Calculated properties

crystal & symmetry & system & theory & result & lab value \\
\hline
tetragonal Au₂LaGeSb & P4/nmm & - & r2SCAN & density ρ 10.45 g/cc; average nearest-neighbor distance ⟨dNN⟩ 2.808 Å; lattice parameter a 4.684 Å; mean distance between the Au site and its first-shell neighbors 2.682 Å & - \\
orthorhombic ReV & Imma & - & r2SCAN & density ρ 14.24 g/cc; average nearest-neighbor distance ⟨dNN⟩ 2.604 Å; lattice parameter a 3.022 Å; cell length b 4.240 Å; c lattice constant 8.634 Å; average Re-site bond length (8 nearest neighbors) 2.624 Å & - \\
orthorhombic Ni₆PtFe₅ & Cmmm & - & PBEsol & density ρ 10.23 g/cc; average nearest-neighbor distance ⟨dNN⟩ 2.472 Å; lattice parameter a 3.533 Å; cell length b 10.64 Å; c lattice constant 7.139 Å; average Pt-site bond length (12 nearest neighbors) 2.546 Å & - \\
hexagonal Zn₄TaSc & P6₃mc & - & r2SCAN & density ρ 8.719 g/cc; average nearest-neighbor distance ⟨dNN⟩ 2.646 Å; lattice parameter a 5.116 Å; c lattice constant 8.192 Å; average Ta-site bond length (16 nearest neighbors) 3.008 Å & - \\
orthorhombic Co₂FeNb₂ & Immm & - & PBEsol & density ρ 8.935 g/cc; average nearest-neighbor distance ⟨dNN⟩ 2.364 Å; lattice parameter a 3.810 Å; cell length b 4.751 Å; c lattice constant 7.382 Å; average Nb-site bond length (15 nearest neighbors) 2.844 Å & - \\
rhombohedral CO₂ & R3̄m & - & HSE06+D3 & density ρ 1.577 g/cc; average nearest-neighbor distance ⟨dNN⟩ 1.163 Å; shortest O–X distance (X in the first shell) 1.163 Å; longest O–neighbour distance in the first coordination sphere 1.163 Å & CO2 (dry ice, Pa-3): density 1560 kg/m³, or 1.56 g/cm³ \\
rhombohedral In₃AlCd₂S₈ & R3̄m & - & HSE06 & density ρ 4.553 g/cc; average nearest-neighbor distance ⟨dNN⟩ 2.507 Å; lattice parameter a 7.626 Å; c lattice constant 18.53 Å; average S-site bond length (4 nearest neighbors) 2.567 Å & - \\
CH3PbNO & Pnma & - & r2SCAN+D3(BJ) & density ρ 4.279 g/cc; average nearest-neighbor distance ⟨dNN⟩ 1.502 Å; lattice parameter a 8.163 Å; cell length b 6.782 Å; c lattice constant 7.073 Å; average Pb-site bond length (3 nearest neighbors) 1.737 Å & - \\
monoclinic In₅BN₅P & Cm & - & r2SCAN & density ρ 6.157 g/cc; average nearest-neighbor distance ⟨dNN⟩ 2.003 Å; lattice parameter a 18.40 Å; cell length b 3.633 Å; c lattice constant 5.543 Å; conventional unit cell angle β 93.05 degrees & - \\
tetragonal ZnCdS₂ & P4/mmm & - & PBEsol & density ρ 5.585 g/cc; average nearest-neighbor distance ⟨dNN⟩ 2.620 Å; lattice parameter a 3.705 Å; c lattice constant 5.240 Å; average S-site bond length (6 nearest neighbors) 2.620 Å & - \\
rhombohedral AlLiSe₂ & R3m & - & r2SCAN & density ρ 3.457 g/cc; average nearest-neighbor distance ⟨dNN⟩ 2.357 Å; lattice parameter a 3.975 Å; c lattice constant 20.20 Å; average Li-site bond length (4 nearest neighbors) 2.484 Å & - \\
tetragonal GaCo₂Hf & P4/mmm & - & PBEsol & density ρ 11.56 g/cc; average nearest-neighbor distance ⟨dNN⟩ 2.585 Å & - \\
trigonal CuBaTeO₆ & P3̄1m & - & r2SCAN & density ρ 5.097 g/cc; average nearest-neighbor distance ⟨dNN⟩ 2.010 Å; lattice parameter a 5.285 Å; c lattice constant 11.44 Å & - \\
tetragonal Li₈Pt & I4/mmm & -3.6% (001) biaxial strain & r2SCAN & density ρ 2.806 g/cc; average nearest-neighbor distance ⟨dNN⟩ 2.572 Å; shortest Pt–X distance (X in the first shell) 2.603 Å & - \\
triclinic C₈H₆I₄ & P1̄ & - & r2SCAN+D3(BJ) & density ρ 3.347 g/cc; average nearest-neighbor distance ⟨dNN⟩ 1.390 Å; lattice parameter a 4.441 Å; cell length b 7.737 Å; c lattice constant 9.257 Å; mean distance between the I site and its first-shell neighbors 2.153 Å & - \\
CoAgCu2 & P2/m & - & PBEsol & density ρ 9.697 g/cc; average nearest-neighbor distance ⟨dNN⟩ 2.574 Å; lattice parameter a 4.540 Å; cell length b 2.574 Å; c lattice constant 4.582 Å; conventional unit cell angle β 109.9 degrees & - \\
triclinic C₁₈H₄Cl₄P₄S₄ & P1̄ & - & r2SCAN+D3(BJ) & density ρ 1.978 g/cc; average nearest-neighbor distance ⟨dNN⟩ 1.441 Å; lattice parameter a 6.925 Å; cell length b 8.552 Å; c lattice constant 9.704 Å; average P-site bond length (2 nearest neighbors) 1.816 Å & - \\
hexagonal TeS & P6₃/mmc & - & PBEsol & density ρ 6.028 g/cc; average nearest-neighbor distance ⟨dNN⟩ 2.876 Å; lattice parameter a 3.544 Å; c lattice constant 8.086 Å; shortest Te nearest-neighbor distance 2.876 Å & - \\
tetragonal Ga₂ZnCo₉ & P4/mmm & - & PBEsol & density ρ 9.117 g/cc; average nearest-neighbor distance ⟨dNN⟩ 2.501 Å; lattice parameter a 3.549 Å; c lattice constant 10.63 Å; average Co-site bond length (12 nearest neighbors) 2.508 Å & - \\
tetragonal CoTa₅Si₂ & P4̄m2 & - & r2SCAN & density ρ 13.56 g/cc; average nearest-neighbor distance ⟨dNN⟩ 2.560 Å; lattice parameter a 5.043 Å; c lattice constant 4.909 Å; average Ta-site bond length (14 nearest neighbors) 2.903 Å & - \\
rhombohedral HgTiS₂ & R3̄m & - & r2SCAN & density ρ 5.856 g/cc; average nearest-neighbor distance ⟨dNN⟩ 2.670 Å; lattice parameter a 3.407 Å; c lattice constant 26.45 Å; average Ti-site bond length (6 nearest neighbors) 2.424 Å & - \\
trigonal BiSb₅Te₉ & P3m1 & - & r2SCAN+D3(BJ) & density ρ 6.579 g/cc; average nearest-neighbor distance ⟨dNN⟩ 3.040 Å; lattice parameter a 4.301 Å; c lattice constant 30.98 Å; average Bi-site bond length (6 nearest neighbors) 3.143 Å & - \\
hexagonal In₃Ir₂RuSc₃ & P6̄2m & - & r2SCAN & density ρ 9.538 g/cc; average nearest-neighbor distance ⟨dNN⟩ 2.783 Å; lattice parameter a 7.687 Å; c lattice constant 3.283 Å; average In-site bond length (12 nearest neighbors) 3.014 Å & - \\
Hf2V3N5 & P-6m2 & - & PBEsol & density ρ 9.939 g/cc; average nearest-neighbor distance ⟨dNN⟩ 2.111 Å; lattice parameter a 2.863 Å; c lattice constant 13.65 Å; average Hf-site bond length (6 nearest neighbors) 2.238 Å & - \\
tetragonal MgPb₃S₄ & P4/mmm & - & r2SCAN & density ρ 6.467 g/cc; average nearest-neighbor distance ⟨dNN⟩ 2.737 Å; lattice parameter a 4.140 Å; c lattice constant 11.60 Å; average Mg-site bond length (6 nearest neighbors) 2.812 Å & - \\
tetragonal Ti₂PdFe & P4/mmm & - & PBEsol & density ρ 7.636 g/cc; average nearest-neighbor distance ⟨dNN⟩ 2.632 Å; lattice parameter a 4.249 Å; c lattice constant 3.107 Å; average Fe-site bond length (12 nearest neighbors) 2.756 Å & - \\
TaPt4Se8Te2 & P3m1 & - & rVV10 & density ρ 8.765 g/cc; average nearest-neighbor distance ⟨dNN⟩ 2.614 Å; lattice parameter a 3.822 Å; c lattice constant 27.67 Å; average Ta-site bond length (6 nearest neighbors) 2.767 Å & - \\
NiSnPd3Al & P-6m2 & - & PBEsol & density ρ 9.821 g/cc; average nearest-neighbor distance ⟨dNN⟩ 2.541 Å; lattice parameter a 4.342 Å; c lattice constant 5.424 Å; average Sn-site bond length (11 nearest neighbors) 2.745 Å & - \\
CSe2 & Cmce & - & HSE06+D3 & density ρ 2.832 g/cc; average nearest-neighbor distance ⟨dNN⟩ 1.688 Å; lattice parameter a 7.027 Å; cell length b 5.978 Å; c lattice constant 9.489 Å; shortest C nearest-neighbor distance 1.688 Å & - \\
trigonal Cu₂CoLa₆Ba₃ & P3̄1c & - & r2SCAN & density ρ 5.090 g/cc; average nearest-neighbor distance ⟨dNN⟩ 3.131 Å; lattice parameter a 7.405 Å; c lattice constant 19.67 Å & - \\
hexagonal ZnRuLa & P6̄2m & - & r2SCAN & density ρ 8.436 g/cc; average nearest-neighbor distance ⟨dNN⟩ 2.774 Å; lattice parameter a 7.029 Å; c lattice constant 4.215 Å; mean distance between the Ru site and its first-shell neighbors 2.850 Å & - \\
AgPd2Sn4 & R-3m & - & r2SCAN & density ρ 8.523 g/cc; average nearest-neighbor distance ⟨dNN⟩ 2.748 Å; lattice parameter a 4.390 Å; c lattice constant 27.86 Å; average Pd-site bond length (8 nearest neighbors) 2.772 Å & - \\